Computed values

| crystal | space group | functional | shear modulus [GPa] | Young's modulus [GPa] |
|---|---|---|---|---|
| LiMg2Ni3 | P63/mmc | r2SCAN | 44 | 116 |
| monoclinic Y8ThC2N4F6 | C2/m | r2SCAN | 80 | 199 |
| tetragonal CsThIr4Ge4 | P4/nmm | r2SCAN | 39 | 97 |
| YBiO4 | P2/c | r2SCAN | 43 | 116 |
| cubic Y2RuCu | Fm-3m | r2SCAN | 41 | 108 |
| triclinic Ag7MnGaSn3Te4Se8 | P1 | r2SCAN+rVV10 | 12 | 32 |
| tetragonal GaSn2Bi | I-42d | r2SCAN | 21 | 55 |
| rhombohedral Co3Sn6RuTe6 | R-3 | r2SCAN | 48 | 121 |
| triclinic LiTi7V7O24(SO4) | P1 | r2SCAN+U | 43 | 114 |
| RbNa2Th6Mg8P8N6H | I4/mmm | r2SCAN | 34 | 86 |
| Cu2Ta4O11 | C2/c | r2SCAN | 44 | 124 |
| monoclinic Pt4Ag6F | P2/m | PBEsol | 35 | 97 |